Computed values

Ti<sub>3</sub>IrGa<sub>5</sub> (P-62m) (same cell size and shape as Zr<sub>3</sub>IrGa<sub>5</sub>) was studied in r2SCAN+SOC, where its theoretical VBM–CBM gap equals 0.00 eV.
Within DFT (PBEsol), Ca2SnS3 (P-3m1) is found to have a static dielectric constant ε<sub>0</sub> of 26.5.
Lu<sub>6</sub>CoRhNi<sub>4</sub> (I4/mmm) was studied in MACE-MPA-0 (machine-learned potential), where its volume per atom equals 18.1 Å³ per atom.
Within DFT (LDA), CaAu<sub>2</sub>Sn<sub>2</sub> (P2<sub>1</sub>/m) (same cell size and shape as BaAu<sub>2</sub>Sn<sub>2</sub>) is found to have a theoretical VBM–CBM gap of 0.00 eV.